DFT results

## amorphous InGaZnO₄, In atom (bonded to 5 O; to 4 O without the defect; 2.40 Å from the defect) at interstitial H (charge +1; as a hydroxyl; nearest metals In at 2.4 Å, In at 2.7 Å, Zn at 2.8 Å, Ga at 2.8 Å and In at 2.9 Å)
r2SCAN results
remark: such values missed their lab check, which had only other elements; a learned potential made the glass
¹¹⁵In C_Q: -187 MHz
asymmetry ηQ of the quadrupole coupling tensor: 0.23